1. BaMn2Al9 [P6/mmm], Sn substituting for Al (2-fold site), 11.1% Sn: optB88-vdW density of states within about 0.4 eV of the Fermi level 0.493 states/eV per atom, spin polarisation near the Fermi level -30.71 %, net spin moment of the cell 2.221 μB, largest spin moment on one atom 1.170 μB
2. SrMgZnGa2 [I-4m2]: GAM density of states within about 0.4 eV of the Fermi level 0.433 states/eV per atom
3. Eu1 Li1 P1 Se4 [Ama2], Li_P^{×}, cell size N_atoms = 28: GGA-PBEsol density of states within about 0.4 eV of the Fermi level 1.263 states/eV per atom, spin polarisation near the Fermi level 91.11 %, net spin moment of the cell 26 μB, largest spin moment on one atom 6.631 μB
4. Ta2W2S5Se3 [P3m1]: rev-vdW-DF2 density of states within about 0.4 eV of the Fermi level 0.351 states/eV per atom
5. Au2In6Sn [P-3m1], neutral Sn vacancy, 36-atom cell: r2SCAN+D3(BJ) density of states within about 0.4 eV of the Fermi level 0.370 states/eV per atom
6. Mg2ScCu9 [C2/m]: GGA-PBEsol density of states within about 0.4 eV of the Fermi level 0.478 states/eV per atom
7. Al3 Ni1 Pt1 [P21/m]: HSE density of states within about 0.4 eV of the Fermi level 0.172 states/eV per atom
8. PtAg7 [Fm-3m], neutral Ag vacancy (next to 10 Ag and 2 Pt), 32-atom cell: r2SCAN+SOC density of states within about 0.4 eV of the Fermi level 0.246 states/eV per atom
9. Fe1 Sc3 Si3 [C2/m], Co_Fe, 1/6 substitution: HISS density of states within about 0.4 eV of the Fermi level 0.379 states/eV per atom
10. Nb1 S3 Se1 Sn1 [Pm]: DFT-LDA density of states within about 0.4 eV of the Fermi level 0.368 states/eV per atom
11. PtPd6Cu [Fm-3m]: v2-sregTM density of states within about 0.4 eV of the Fermi level 1.363 states/eV per atom
12. Ba2 Nb5 O9 [P4/mmm], Hf_Ba, 1/4 substitution: GGA-PBEsol density of states within about 0.4 eV of the Fermi level 0.291 states/eV per atom
13. C2 N4 Nb1 Ti5 [P3m1]: vdW-DF-cx density of states within about 0.4 eV of the Fermi level 0.343 states/eV per atom
14. Hf3TiSe8 [P-3m1], neutral Hf vacancy (site 2 of 2), 36-atom cell: rVV10 density of states within about 0.4 eV of the Fermi level 0.410 states/eV per atom
15. alpha-Cu3V2O8 [P-1], Nb substituting for V, 1 in 4: GGA-PBEsol density of states within about 0.4 eV of the Fermi level 0.281 states/eV per atom, spin polarisation near the Fermi level -34.81 %, net spin moment of the cell 2.027 μB, largest spin moment on one atom 0.551 μB
16. Bi5 Sn2 Sr4 [P-1], Va_Sn^{×}, cell size N_atoms = 33: DFT-LDA density of states within about 0.4 eV of the Fermi level 0.484 states/eV per atom
17. Sc5Co2Te [Fmmm]: SCAN density of states within about 0.4 eV of the Fermi level 0.887 states/eV per atom
18. Ca1 N6 Y3 Zr2 [C2/m]: HSE density of states within about 0.4 eV of the Fermi level 0.127 states/eV per atom
19. Hf5Ru6Sn [Immm], Sc substituting for Hf (site 2 of 3), 20% Sc: GGA-PBEsol density of states within about 0.4 eV of the Fermi level 0.304 states/eV per atom
20. Fe5 Ni6 Si1 [C2/m], Va_Fe^{×} (next to 3 Fe, 8 Ni and 1 Si), cell size N_atoms = 24: HSE density of states within about 0.4 eV of the Fermi level 0.354 states/eV per atom, spin polarisation near the Fermi level -35.42 %, net spin moment of the cell 34.02 μB, largest spin moment on one atom 3.377 μB
21. Ca1 Co1 Ge2 Pd1 [I-4m2]: GGA-PBEsol density of states within about 0.4 eV of the Fermi level 0.618 states/eV per atom, spin polarisation near the Fermi level 3.14 %, largest spin moment on one atom 0.631 μB
22. B2 PdCu [Pm-3m]: HSE density of states within about 0.4 eV of the Fermi level 0.381 states/eV per atom
23. Ta [Fd-3m]: r²SCAN density of states within about 0.4 eV of the Fermi level 1.087 states/eV per atom
24. Mg3Ir2ZnSi2 [P3m1], neutral Ir vacancy (site 2 of 2), 32-atom cell: r²SCAN (remark: doubtful) density of states within about 0.4 eV of the Fermi level 0.172 states/eV per atom